DFT results

1. alpha-alumina, Al vacancy defect, charge -2, spin 1/2, about C1 symmetry, nucleus: Al with 6 O at 1.86 to 1.94 Å, 1.89 Å from the atom with the most spin: HSE ²⁷Al C$_{Q}$ -3.61 MHz, electric field gradient asymmetry parameter 0.62, site spin magnetisation (Voronoi-cell integration) -0.005 electrons, s-orbital spin population in the atom's PAW sphere -0.002 electrons, l = 1 component of the spin population in the atom's PAW sphere -0.004 electrons, atomic d spin population ρ$_{d}$ (PAW sphere) -0.001 electrons